We ran r²SCAN+rVV10 shifted to the HSE06 gap on Cl2RuTe8 (C2/c) and found that its calculated absorption onset energy minus bandgap is 0.49 eV, its energy at which direct absorption first reaches 10 per micrometre is 1.73 eV, its α at 589 nm (direct transitions only) is 21 per μm and its η_max of an ideal 0.5 μm thick solar cell (direct transitions only) is 17.2 %.
When GeLi2PbS2Se2 (C2) is calculated with r²SCAN shifted to the HSE06 gap + spin-orbit coupling, the calculated absorption onset energy minus bandgap is 0.20 eV, the energy at which direct absorption first reaches 10 per micrometre is 2.59 eV, the α at 589 nm (direct transitions only) is 1.2 per μm and the η_max of an ideal 0.5 μm thick solar cell (direct transitions only) is 18.5 %.